First-principles data

Formula, Symmetry, Theory, Remark, Formation enthalpy [eV per atom], expt.
CaLu2S3, P-3m1, PBEsol, -, -2.0, -
PtLaSbO₆, "P312, No. 149", r²SCAN, -, -2.0, -
NaCsSe, "P6̄m2, No. 187", RPA@r2SCAN, -, -1.3, -
Ge₃Si, "P3m1, No. 156", HSE06, doubtful: it includes the strain energy of another functional's geometry, 0.0, -
CuMg₂Sr, "R3m, No. 160", r²SCAN, -, 0.0, -
Sn₂WS₂Se₄, "P3m1, No. 156", r2SCAN+rVV10, -, -0.4, -
PbC2O4, C2/c, rVV10, -, -1.3, "PbC2O4 (P-1): formation enthalpy -851.4 kJ/mol, or -1.261 eV/atom (298 K)"
Mg3AgZn2, P4/mmm, PBEsol, -, -0.1, -
Cd₂MgBeTeSe₃, "Cm, No. 8", r²SCAN, -, -0.8, -
Sn₃YAs₄, "Pm3̄m, No. 221", HSE06, doubtful: it includes the strain energy of another functional's geometry, -0.4, -
Cu₂NbHfSi₄, "P4mm, No. 99", PET-OMAD-S (machine-learned potential), -, -0.5, -
Mg₂SiSe₄, "Fd3̄m, No. 227", PBEsol, -, -0.8, -
CaAuPtGe2, I-4m2, HSE06, doubtful: it includes the strain energy of another functional's geometry, -0.6, -
TiAu2Sn, P4/mmm, LAK, -, -0.1, -
TaHf₃CN₃, "Pmmm, No. 47", PBEsol, -, -1.5, -
Ga₂Cu₂O₅, "R3m, No. 160", HSE06, doubtful: it includes the strain energy of another functional's geometry, -1.1, -
ZrBa₆Se₂S₆, "Fm3̄m, No. 225", vdW-DF3-opt1, -, -2.1, -
Ca₅Te₃SSe, "Cm, No. 8", PBEsol, -, -1.8, -
MgCa₂NAs, "P4/mmm, No. 123", MS1, -, -1.0, -
Sr3Cu2AgAs3, R32, PET-OMat-S (machine-learned potential), -, -0.8, -
orthorhombic indium monosulfide, "Pnnm, No. 58", r²SCAN, doubtful: it relaxed to a cell whose proportions differ from the given one's by over 8%, -0.7, formation enthalpy -138.1 kJ/mol (298.15 K)
GaInCu₂Se₂S₂, "Fmm2, No. 42", r²SCAN, -, -0.6, -
Zn₆ScMg₂, "P6/mmm, No. 191", vdW-DF, -, -0.3, -
RhKO₂, "P3̄m1, No. 164", r2SCAN+D3(BJ)-ATM, -, -1.2, -